Calculated properties

Calculations on ScGa$_{3}$O$_{6}$ (scandium gallium oxide) (R3) with SevenNet-0 (machine-learned potential) yield a K$_{0}$ of 190 GPa.
With PBE, we obtain for a neutral C interstitial ($\mathrm{C_{i}}$) in LiC (lithium carbide) (Immm) (supercell of 32 atoms) a maximum change in position of a host atom of 0.999 Å.
Calculations on a sheet of PtSSe (C2/m) (2 layers) with rev-vdW-DF2 yield a cleaving energy of 0.4 J/m².
Calculations on the (010) surface of KNO$_{3}$ phase IV (Pnma) (film thickness 10.6 Å) with LDA yield an average nearest-neighbor distance of 1.528 Å, a distance between the top and bottom atomic planes of the slab of 9.832 Å and a smallest interatomic separation of 1.228 Å.
With PBE+D4, we obtain for the (100) surface of CdZn$_{2}$S$_{2}$Se (Imm2) (film thickness 4.0 Å) an electron affinity of 3.5 eV.
Calculations on an ultrathin sheet of InGaSSe (P6$_{3}$mc) (2-layer slab) with r2SCAN (remark: doubtful) yield an electron affinity of 3.8 eV.
With LDA, we obtain for the (001) surface of PdSe$_{2}$ (palladium selenide) (Pa$\bar{3}$) (film thickness 6.3 Å) (remark: doubtful: it includes the strain energy of another functional's geometry) a surface energy of 0.5 J/m².
With HSE06@PBE, we obtain for the (110) surface of GeSiO4 (C2221) (10.0 Å film) an electron affinity of 3.9 eV.
With PBE, we obtain for Al$_{2}$In$_{4}$N$_{3}$P$_{3}$ (Cm) a mean nearest-neighbor distance d$_{NN}$(Al) of 1.937 Å and a mean nearest-neighbor distance d$_{NN}$(In) of 2.273 Å.
With LDA, we obtain for a Se-for-Br substitution ($\mathrm{Se_{Br}}$) in Ru$_{2}$PS$_{2}$Br (P2$_{1}$) (on 1 of 4 sublattice sites) (remark: doubtful) a DOS within ~0.4 eV of E$_{F}$ of 0.277 states/eV per atom.
With rev-vdW-DF2, we obtain for Hf4CN3 (Cmmm) a DOS within ~0.4 eV of E$_{F}$ of 0.253 states/eV per atom.
With PET-OMAD-S (machine-learned potential), we obtain for a neutral Sb-on-In antisite (site 3 of 3) in In3Al2AsSb4 (Cm) (30-atom cell, from the pure elements) a formation enthalpy of 1.0 eV.
With PBEsol, we obtain for RuPd2Bi3 (R-3c) an atomic volume of 21 Å3/atom.
With PBEsol, we obtain for a neutral missing Ru atom ($\mathrm{V_{Ru}}$) in CsCl-type RuSi (in the silicon-rich limit, using a cell of 32 atoms) a formation enthalpy of 0.9 eV.
Calculations on the (10-10) surface of ThRh2 (P63/mmc) (8.1 Å film) with r2SCAN yield an average nearest-neighbor distance of 2.648 Å, a distance between the top and bottom atomic planes of the slab of 6.728 Å and a smallest interatomic separation of 2.501 Å.
Calculations on BaSr3Si4N8 (Cm) with PBEsol yield a computed band gap of 2.7 eV.
Calculations on the (110) surface of chalcopyrite AgGaS$_{2}$ (I$\bar{4}$2d) (film thickness 10.2 Å) with PBE0@PBE yield an electron affinity of 3.8 eV.
Calculations on ordered In$_{0.5}$Ga$_{0.5}$Sb (C222) with SevenNet-0 (machine-learned potential) yield an atomic volume of 27 Å3/atom.
Calculations on the (010) surface of WIrO$_{4}$ (tungsten iridium oxide) (Cmmm) (film thickness 13.3 Å) with LDA yield an electron work function of 5.1 eV.
With PBEsol, we obtain for the (110) surface of TaWMo$_{2}$ intermetallic (Fm$\bar{3}$m) (film thickness 9.0 Å) an average nearest-neighbor distance of 2.667 Å, a distance between the top and bottom atomic planes of the slab of 6.655 Å and a smallest interatomic separation of 2.627 Å.
With RPBE, we obtain for the (001) surface of MgCuAs (magnesium copper arsenide) (P4/nmm) (film thickness 6.3 Å) (remark: doubtful) a DOS within ~0.2 eV of E$_{F}$ of 0.059 states/eV per atom.
Calculations on a sheet of Bi3SbTe6 with PBEsol (remark: doubtful) yield an IP of 5.3 eV.
Calculations on the (100) surface of SnSb (tin antimonide) (I$\bar{4}$m2) (film thickness 12.1 Å) with optB88-vdW yield a surface energy of 0.4 J/m².
With HSE03, we obtain for a neutral missing Se atom ($\mathrm{V_{Se}}$) in a sheet of Sc$_{2}$SeTe$_{2}$ (supercell of 35 atoms) a computed largest spacing between adjacent energy levels near the Fermi level of 1.044 eV, a computed gap between the highest occupied and lowest unoccupied levels of 0.216 eV, a net magnetic moment of the simulation cell (spin only) of 0.000 μB and a largest local magnetic moment (spin contribution) of 0.000 μB.
Calculations on In substituting for Mo (next to 4 S and 2 Se) in Mo2S3Se (P-1) (1 in 8) with PBE+D3(BJ) yield an energy of substitution of 5.2 eV.
Calculations on SnSiO4 (I41/amd) with PBE yield an atomic volume of 11 Å3/atom.
Calculations on BaSrPb2O6 (Imm2) with SevenNet-0 (machine-learned potential) (remark: doubtful: the cell and its end members may not have kept one structure) yield a mixing enthalpy with respect to Imma BaPbO$_{3}$ and Imma SrPbO$_{3}$ of 4.043 meV/atom.
With MS2, we obtain for the (11$\bar{2}$0) surface of ordered Ge$_{0.25}$Si$_{0.75}$ (R3m) (slab thickness 7.8 Å, H-passivated) an electron affinity of 3.4 eV.
Calculations on a neutral Y vacancy in YLuO3 (R32) (30-atom cell, from the pure elements) with PBE yield a formation enthalpy of 12.7 eV.
With B3LYP, we obtain for ZnCd3S4 (P-43m) a computed band gap of 2.8 eV.
Calculations on a Ga-for-Al substitution ($\mathrm{Ga_{Al}}$) in Heusler VMn$_{2}$Al (on 1 of 8 sublattice sites) with PBE (remark: doubtful) yield an energy of substitution of 0.3 eV.
Calculations on MnFeCoSi (manganese iron cobalt silicide) (F$\bar{4}$3m) with PET-OMat-S (machine-learned potential) yield an atomic volume of 11 Å3/atom.